With PBEsol, we obtain for the (11-20) face of Sn₃In₃Au₃Pd [#156] (t_film = 8.9 Å) a surface energy of 0.8 J/m². With SOGGA, we obtain for neutral Vac(Co) (site 2 of 3) in Al₇Ni₄Co₃ [#6] (28 atoms/cell) a density of states within about 0.4 eV of the Fermi level of 0.528 states/eV per atom. With HSE06, we obtain for neutral Vac(Au) in InAuNiRh [#216] (32 atoms/cell) a density of states within about 0.4 eV of the Fermi level of 0.320 states/eV per atom. With r2SCAN, we obtain for Co(Ir) in AlGaIr₄Fe₂ [#123] (1-in-16 replacement) a density of states within about 0.4 eV of the Fermi level of 0.570 states/eV per atom, a spin polarisation near the Fermi level of -51.08 %, a net spin moment of the cell of 37.36 μB and a largest spin moment on one atom of 3.430 μB.